| crystal | space group | theory | K0 [GPa] |
|---|---|---|---|
| Ga6NP2As3 | P3m1 | DFT-PBEsol | 81 |
| Mg2InGa3O8 | R-3m | DFT-PBEsol | 163 |
| NaSr2AcTe3Se | Pm | MACE-MPA-0 (machine-learned potential) | 32 |
| Ca2CdBr6 | C2/m | rVV10 | 19 |
| ZrTiCu | P4/nmm | DFT-HSE06 | 118 |
| TaMoCoPt | Pmmm | PET-OMat-S (machine-learned potential) | 232 |
| Pt4SO3 | I-42m | DFT-r2SCAN | 186 |
| RbKAuAs | P2_1/m | DFT-PBEsol | 21 |
| MgCd2Zn3S6 | Cm | MACE-MPA-0+D3(BJ) (machine-learned potential) | 67 |
| Be2Si2P3Sb | C2 | DFT-PBEsol | 87 |
| Na2SrPbBr6 | R3 | DFT-PBEsol | 19 |
| BaCd2O3 | Immm | DFT-PBEsol | 107 |
| Sn5PbC4Ge2 | P1 | DFT-PBEsol | 89 |
| BaMgAg2In | I-4m2 | DFT-HSE06 | 40 |
| Cd2HgZnSe4 | Pmm2 | Stillinger-Weber (force field) | 56 |
| HgZn3Se4 | P3m1 | PET-OMAD-S (machine-learned potential) | 57 |